| compound | symmetry | system | method | IP [eV] |
|---|---|---|---|---|
| potassium lithium gallium fluoride K2LiGaF6 | Fm-3m | (111)-oriented surface | r2SCAN | 7.2 |
| cubic double perovskite Sr2AlNbO6 | - | (311)-oriented surface | r2SCAN | 5.2 |
| barium magnesium phosphide BaMg2P2 | P-3m1 | (10-11)-oriented surface | r2SCAN | 3.8 |
| scandium titanium oxide Sc2TiO5 | Cmc2_1 | (110)-oriented surface | r2SCAN | 6.4 |